compound & symmetry & case & method & result \\
\hline
Cd3 Mg2 Se4 Te2 Zn1 & Cm & - & r2SCAN meta-GGA & m$_{h}$* (harmonic average over directions) 0.367 m_0; MgZn$_{2}$Se$_{2}$Te–MgCd$_{2}$Se$_{2}$Te mixing energy (Cmc21 endmembers as reference) -1.140 meV per atom \\
Ba2 Bi1 Ca2 S1 Sb1 (100) surface & I4mm & 10.4 Å slab & HSEsol & VBM depth below vacuum 3.1 eV \\